{"formula": "bare Mo(110) slab", "case": "H2 adsorbed on a full inhibitor layer of (dimethylamino)trimethylsilane (bound by SiMe3(NMe2) → SiC5H14N* + ½ H2; 2.0 per nm²), 1.54 nm² supercell", "xc": "r2SCAN+rVV10", "closest approach of the molecule's H to any surface Mo atom [Å]": 1.89, "maximum H–H bond extension Δr/r0 in the molecule on adsorption [%]": 18, "Bader charge of the adsorbate [e]": -0.22}